Simulation summary

Th2Mn2C3 in C2/m (double counting: fixed, bands: r2scan, kelvin: 600) was studied in r²SCAN+DMFT at 600 K with a fixed double counting, paramagnetic, with an assumed rate for phonons (remark: with mostly assumed scattering), where its resistivity at 600 K by DMFT equals 141 μΩ cm and its paramagnet's Seebeck coefficient at 600 K by DMFT equals -12 μV/K.
kesterite Ag2ZnGeS4 was studied in HSE, where its lattice thermal conductivity along a at 300 K by the Boltzmann equation in HSE06 equals 1.15 W/(m K), its lattice thermal conductivity along b at 300 K by the Boltzmann equation in HSE06 equals 1.15 W/(m K), its lattice thermal conductivity along c at 300 K by the Boltzmann equation in HSE06 equals 0.99 W/(m K), its free path beyond which half of the heat is carried at 300 K by the Boltzmann equation in HSE06 equals 32.9 nm, its mean lattice thermal conductivity with one isotope of each element at 300 K by the Boltzmann equation in HSE06 equals 1.10 W/(m K) and its share of the heat-carrying phonons' scattering that is by four-phonon collisions at 300 K by the Boltzmann equation in HSE06 equals 30.0 %.
Within r²SCAN, YNb6Sn6 in P6/mmm, No. 191 is found to have an energy of formation of -0.36 eV/atom.
a (100)-oriented Bi4O5I2 surface in P21/c, No. 14 was studied in r²SCAN+rVV10 (remark: may be polar), where its surface energy equals 0.76 J/m2.